P42/nmc tetragonal HfO2:(Nb,N), Nb on 12.5% of cation sites, N on 6.25% of anion sites, 0 GPa, Hf28Nb4O60N4 quasirandom supercell, single configuration by r2SCAN+rVV10 (remark: the tetragonal cell is distorted, and is tetragonal only on average) -> density 10.008 g/cm³, effective polar phonon frequency 202 cm-1
NiSi (nickel monosilicide) (space group Pnma, no. 62), Ni randomly substituted for Si, c = 12.0/100 per lattice site, or 24% relative to Si sites only by GGA-PBEsol (remark: the lattice partly rebuilt itself on relaxing; a cell changed shape, which a film might not allow) -> density 7.21 g/cm³, volume change from the perfect crystal with as many sites (uncertain by 0.5 points or more) -8.4 %
monoclinic (P21/c) HfO2 with La on 3.12% of the cation sites and Nb on 3.12% of the cation sites, stress-free, one quasi-random Hf30LaNbO64 cell by r2SCAN+rVV10 -> density 9.942 g/cm³, effective polar phonon frequency 338 cm-1
charge-compensated Fe-doped tetragonal HfO2 (P42/nmc) with Fe on 6.25% of cation sites and vacancies on 1.56% of O sites, 0 GPa, Hf30Fe2O63 quasirandom supercell, single configuration by r2SCAN+rVV10 (remark: the tetragonal cell is distorted, and is tetragonal only on average) -> density 10.153 g/cm³, effective polar phonon frequency 243 cm-1
ZrO2:(Y,Mo) in the polar Pca2₁ phase, on 12.5% and 6.25% of cation sites respectively, 0 GPa, Zr26Y4Mo2O64 quasirandom supercell, single configuration by r2SCAN+rVV10 -> density 5.925 g/cm³, effective polar phonon frequency 290 cm-1
solid C3H6Cl6Ge3 (SMILES [Cl][Ge]1([Cl])[CH2][Ge]([Cl])([Cl])[CH2][Ge]([Cl])([Cl])[CH2]1), molecular crystal, space group P-1, 2 formula units per primitive cell, hypothetical packing copied from the Si analogue by rev-vdW-DF2 -> density 2.503 g/cm³, lowest optical phonon wavenumber at Γ 34 cm-1
polar o-ZrO2 with 3.12% of the cations replaced by Co and 1.56% of the O sites left vacant as compensation, 0 GPa, Zr31CoO63 quasirandom supercell, single configuration by r2SCAN+rVV10 -> density 5.965 g/cm³, effective polar phonon frequency 303 cm-1
monoclinic (P21/c) HfO2 with Al on 6.25% of the cation sites and Ta on 6.25% of the cation sites, stress-free, one quasi-random Hf28Al2Ta2O64 cell by r2SCAN+rVV10 -> density 9.883 g/cm³, effective polar phonon frequency 343 cm-1